DFT results

[optB86b-vdW on r2SCAN geometries] NiSi in Pnma, K on Ni's site, rich limits set by the pure elements or spontaneous vacancies, ignoring other compounds (remark: not checked against measurements): solution energy of K under Ni-rich conditions, relative to bulk K = 6.85 eV, solution energy of K under Si-rich conditions, relative to bulk K = 5.87 eV
[one-shot HSE06 on r2SCAN+rVV10 orbitals and geometries] a free-standing (100) film of 8 cation layers cut from anatase (I41/amd) TiO2, 2×1 cell, with 4 NH3 taken up on each face per 72 Å² cell (remark: not checked against measurements; these methods wrongly put other TiO2 phases below rutile): energy with respect to bulk rutile (P42/mnm) and gas-phase NH3 at 0 K = -49.6 meV per cation, ΔE_bulk of the parent crystal vs. rutile (P42/mnm) = -90.5 meV per cation
[transition-state theory on PBEsol with r2SCAN+rVV10's prefactor] a single Mg adatom on monolayer 1T-ZrS2 (remark: the same calculation in r2SCAN+rVV10 missed its lab check on barriers): Γ_hop per path in the easiest direction at 25 °C = 61 s⁻¹, Γ_hop per path in the easiest direction at 100 °C = 10000 s⁻¹, Γ_hop per path in the easiest direction at 250 °C = 3.3e+06 s⁻¹, Γ_hop per path in the easiest direction at 400 °C = 8.3e+07 s⁻¹
[r²SCAN] Ge (germanium) in Fd-3m, Ge-site Mn impurity at the 90-degree Shockley partial dislocation, Burgers vector 1/6⟨112⟩, line along ⟨110⟩, glide plane (111), core structure: glide set, with the single-period reconstruction, one defect per 16.1 Å of line (remark: not checked against measurements): 0/-1 charge-state transition energy at the dislocation core, referenced to the bulk valence band edge = 0.10 eV, ε(0/-1) − E_VBM in the bulk = 0.13 eV, ε(-1/-2) − E_VBM in the bulk = 0.29 eV
[DD-PBE0 on HSE06 geometries] monoclinic hafnium dioxide in P2_1/c, titanium–zirconium complex (Ti_Hf–Zr_Hf), charge +1, spin 1/2, about C1 symmetry, nucleus: O with 3 Hf at 2.03 to 2.19 Å, 2.76 Å from the atom with the most spin: ¹⁷O A_iso = -7.09 MHz, electron–nuclear dipolar coupling constant T for ¹⁷O (A∥ = A_iso + 2T) = -7.46 MHz, Voronoi spin population of the atom = 0.042 electrons
[ωB97M-V//ωB97X-D3(BJ)] reactant complex of the gas-phase abstraction Ni(Me-amd)2 + H → Ni(CH3NC(CH3)NCH2)(Me-amd) + H2, doublet; Me-amd: N,N'-dimethylacetamidinate (remark: not checked against measurements): relative enthalpy at 298 K (vs. separated reactants) = -104.9 kJ/mol
[r2SCAN on r2SCAN+rVV10 geometries] free-standing (001) slab of polar orthorhombic (Pca21) ZrO2 with 6 cation layers, Sn-doped in the outermost cation plane of the negative polar face, 1 Zr replaced per 1×2 cell of 53 Å², 2 H⁺ per cell added to that face and 2 OH⁻ to the positive face, polar axis c (remark: the same calculation in r2SCAN+rVV10 missed its lab check): segregation energy from the film's middle (negative if favorable) = -0.225 eV per Sn
[r²SCAN] zinc-blende gallium(III) antimonide, silicon–vacancy complex (Si_Sb–V_Sb), charge state +2: net atomic charge from Bader analysis for one Ga atom 1.8 Å from the center of the defect = 0.24 e, average Bader charge of 2 Ga atoms 3.3 Å from the defect center = 0.29 e, average Bader charge of 2 Sb atoms 3.7 Å from the defect center = -0.31 e, average Bader charge of 2 Ga atoms 3.9 Å from the defect center = 0.30 e, net atomic charge from Bader analysis for one Ga atom 4.4 Å from the center of the defect = 0.27 e, net atomic charge from Bader analysis for one Sb atom 4.8 Å from the center of the defect = -0.30 e
[rev-vdW-DF2//r2SCAN+rVV10] ZnF2(110) slab, reaction Zn(acnac)* + F* → Zn vacancy + ZnF(acnac)(g) (acnac = 4-iminopent-2-en-2-olate) at a top Zn atom (originally bonded to 5 F), 1.65 nm² supercell (remark: not checked against measurements): E_des(etch product) = 3.10 eV
[r2SCAN+rVV10] clean Pd(111) surface, Ru atom (bonded to 7 C, and to 3 Pd of the surface) of intact adsorbed Ru(EtCp)2, θ = 0.95 nm⁻² (remark: partly dissociated, with a bond stretched by over 18%): minimum bond distance r_min(Ru–C) = 2.14 Å, d_max(Ru–C) = 2.35 Å, shortest Ru–Pd bond length to the surface = 2.50 Å, longest Ru–Pd bond length to the surface = 2.97 Å, height relative to the topmost heavy atom of the surface before adsorption = 2.2 Å
[r2SCAN+rVV10//rev-vdW-DF2] NO adsorbed on Ir(111) precovered with 1.9 (EtCp) per nm², 1.61 nm² cell (remark: the same calculation in rev-vdW-DF2 missed its lab check on clean surfaces; the layer rearranges into a lower form than its reference): adsorption energy ΔE_ads (exothermic negative) = -2.35 eV
[HSE] 4H-SiC in P63mc, Fe on Si's site, on the hexagonal site of Si, net spin 3 μB at charge +1 and 4 μB at charge 0 (remark: the spin is unsure; such values missed their lab check): lattice relaxation energy in charge state +1, starting from the relaxed structure of charge state 0 = 0.28 eV, electron–phonon coupling strength (Huang–Rhys factor) in charge state +1, from the geometry of charge state 0 = 4.1, energy of the effective phonon mode at charge +1, 1D configuration coordinate for the +1/0 transition = 56 meV, lattice relaxation energy in charge state 0, starting from the relaxed structure of charge state +1 = 0.30 eV, electron–phonon coupling strength (Huang–Rhys factor) in charge state 0, from the geometry of charge state +1 = 4.3, energy of the effective phonon mode at charge 0, 1D configuration coordinate for the +1/0 transition = 61 meV